Within r²SCAN+rVV10, a 3-atom tantalum nucleus on the clean GaAs(110) surface (lowest-energy configuration found, surface reaction allowed) (remark: this method missed its lab check; may include a change of the surface itself; it reacts with the surface, and a lower structure may well be missing) is found to have a −E$_{form}$ per atom of the adsorbed cluster, relative to isolated adatoms (positive = stable) of 1.22 eV, an energy per metal atom referenced to the bulk phase of the metal of 1.76 eV and a binding energy per atom relative to free atoms (positive = bound) of 6.54 eV.
an adsorbed Rh5 cluster on an α-cristobalite SiO$_2$(101) slab with areal densities of 2.4 nm⁻² for OSi(CH3)3 and 2.4 nm⁻² for OH (most favorable adsorption geometry found, cluster unreacted with the surface) was studied in GGA-PBEsol (remark: the same calculation in r2SCAN+rVV10 missed its lab check; an atom lies within the surface; may include a change of the surface itself; rests on an intact structure that is metastable against reacting with the surface), where its −E$_{form}$ per atom of the adsorbed cluster, relative to isolated adatoms (positive = stable) equals 1.35 eV and its energy cost of splitting off one atom as an isolated adatom equals 1.87 eV.
the Co_4 cluster on a 1T-PtSe$_2$ monolayer (most favorable adsorption geometry found, cluster unreacted with the surface) was studied in GGA-PBEsol (remark: the same calculation in r2SCAN+rVV10 missed its lab check; rests on an intact structure that is metastable against reacting with the surface; a cluster reacted with the surface in this method; the heaped form may be barely stable, or a saddle; the flat form isn't level), where its −E$_{form}$ per atom of the adsorbed cluster, relative to isolated adatoms (positive = stable) equals 0.65 eV, its energy per metal atom referenced to the bulk phase of the metal equals 2.10 eV, its binding energy per atom relative to free atoms (positive = bound) equals 3.72 eV and its reaction energy for dissociation into adsorbed fragments of 2 and 2 atoms equals 2.02 eV.
a 3-atom Pd cluster adsorbed on Si(111) whose top Si atoms each carry one CH$_3$ (most favorable adsorption geometry found, cluster unreacted with the surface) was studied in GGA-PBEsol (remark: the same calculation in r2SCAN+rVV10 missed its lab check; may include a change of the surface itself; an atom lies within the surface; includes the cost of raising sunken adatoms to the surface; rests on an intact structure that is metastable against reacting with the surface), where its −E$_{form}$ per atom of the adsorbed cluster, relative to isolated adatoms (positive = stable) equals -1.76 eV.
a 5-atom Sb cluster on bare β-Mo2N(001) (lowest form found, unreacted with the surface) was studied in RPBE (remark: the same calculation in r2SCAN+rVV10 missed its lab check; a much lower form may have been missed; a cluster fell apart in this method), where its −E$_{form}$ per atom of the adsorbed cluster, relative to isolated adatoms (positive = stable) equals -0.72 eV, its binding energy per atom relative to free atoms (positive = bound) equals 3.10 eV and its reaction energy for dissociation into adsorbed fragments of 3 and 2 atoms equals -0.25 eV.
a cluster of 5 molybdenum atoms on the (0001) face of α-Al$_2$O$_3$ fluorinated with 15.3 bridging fluorine atoms per square nanometer (most favorable adsorption geometry found, cluster unreacted with the surface) was studied in GGA-PBEsol (remark: the same calculation in r2SCAN+rVV10 missed its lab check; rests on an intact structure that is metastable against reacting with the surface), where its −E$_{form}$ per atom of the adsorbed cluster, relative to isolated adatoms (positive = stable) equals 3.48 eV, its energy cost of splitting off one atom as an isolated adatom equals 5.08 eV, its energy per metal atom referenced to the bulk phase of the metal equals 3.63 eV, its binding energy per atom relative to free atoms (positive = bound) equals 3.49 eV and its reaction energy for dissociation into adsorbed fragments of 3 and 2 atoms equals 5.19 eV.
Within GGA-PBEsol, a 3-atom Rh cluster on bare TiN(100) (lowest form found, unreacted with the surface) (remark: the same calculation in r2SCAN+rVV10 missed its lab check) is found to have a −E$_{form}$ per atom of the adsorbed cluster, relative to isolated adatoms (positive = stable) of 0.54 eV, an energy cost of splitting off one atom as an isolated adatom of 0.89 eV, an energy per metal atom referenced to the bulk phase of the metal of 1.61 eV and a binding energy per atom relative to free atoms (positive = bound) of 5.07 eV.
Within r²SCAN+rVV10, cluster of 3 Cu atoms on Rh(111) (most favorable adsorption geometry found, cluster unreacted with the surface) (remark: this method missed its lab check; the slab's magnetism may be an artefact; a cluster changed between flat and heaped in this method) is found to have a −E$_{form}$ per atom of the adsorbed cluster, relative to isolated adatoms (positive = stable) of 0.29 eV, an energy cost of splitting off one atom as an isolated adatom of 0.58 eV, an energy per metal atom referenced to the bulk phase of the metal of 0.40 eV and a binding energy per atom relative to free atoms (positive = bound) of 3.73 eV.